V6RhCo6Ga16 [Fm-3m] was studied in PBE, where its heat of formation equals -0.2 eV atom⁻¹.

CsCl-type LiPd was studied in SevenNet-l3i5 (machine-learned potential), where its heat of formation equals -0.4 eV atom⁻¹.

Ho2Rh6Co6P7 [P-3] was studied in PBE, where its heat of formation equals -0.8 eV atom⁻¹.

Within PBE, HfWN2 [P3m1] (remark: doubtful: it includes the strain energy of another functional's geometry) is found to have a heat of formation of -0.6 eV atom⁻¹.

6R-CaSi2 [R-3m] was studied in r2SCAN, where its heat of formation equals -0.4 eV atom⁻¹. Experimentally, CaSi2 (R-3m) has a formation enthalpy of -151 kJ/mol, or -0.5217 eV/atom.

TiWNbCo9 [P4mm] was studied in PBE, where its heat of formation equals -0.2 eV atom⁻¹.

Within PW91, Ag4Bi [Ccce] (remark: doubtful: it includes the strain energy of another functional's geometry) is found to have a heat of formation of 0.1 eV atom⁻¹.

Within PBEsol, HFeSe2 [P-1] is found to have a heat of formation of -0.1 eV atom⁻¹.

MoNbSe4 [P-6m2] was studied in PET-MAD-S 1.6 (machine-learned potential) (remark: doubtful: it includes the strain energy of another functional's geometry), where its heat of formation equals -0.8 eV atom⁻¹.

Within r2SCAN+rVV10, CdGeO2 [P4mm] is found to have a heat of formation of -1.0 eV atom⁻¹.

HfPtSe4 [P2/m] was studied in LDA (remark: doubtful: it includes the strain energy of another functional's geometry), where its heat of formation equals -0.8 eV atom⁻¹.

Within PW91, ordered In0.5Ga0.5N [P3m1] (remark: doubtful: it includes the strain energy of another functional's geometry) is found to have a heat of formation of -0.1 eV atom⁻¹.

InTe [R3m] was studied in r2SCAN+D3(BJ) (remark: doubtful: it includes the strain energy of another functional's geometry), where its heat of formation equals -0.4 eV atom⁻¹. Measurements on InTe (I4/mcm) find a formation enthalpy of -17.2 kcal/mol (298 K).

Within SevenNet-0 (machine-learned potential), TiNbCrN3 [P3m1] is found to have a heat of formation of -1.0 eV atom⁻¹.

TlInAs2 [P4/mmm] was studied in PBE, where its heat of formation equals 0.1 eV atom⁻¹.

Within PBEsol, MgFeO2 [P4/mmm] is found to have a heat of formation of -1.7 eV atom⁻¹.

Within PET-OMAD-S (machine-learned potential), B2PN [P-4m2] is found to have a heat of formation of -0.4 eV atom⁻¹.

Tm2NiSn4 [Cmcm] was studied in PBE, where its heat of formation equals -0.5 eV atom⁻¹.

Within LDA, Ti4VCrC4 [C2/m] is found to have a heat of formation of -0.6 eV atom⁻¹.

Mn2SiMoO7 [Cm] was studied in PBEsol, where its heat of formation equals -2.0 eV atom⁻¹.

Within PBEsol, Hf7V [P-6m2] (remark: doubtful) is found to have a heat of formation of 0.1 eV atom⁻¹.

ScGaO3 [P6_3/mmc] was studied in RPBE (remark: doubtful: it includes the strain energy of another functional's geometry), where its heat of formation equals -2.5 eV atom⁻¹.

Within PBEsol, Zn2SSe [Cm] is found to have a heat of formation of -0.7 eV atom⁻¹.

MnZnO2 [P1] was studied in PBE, where its heat of formation equals -1.4 eV atom⁻¹.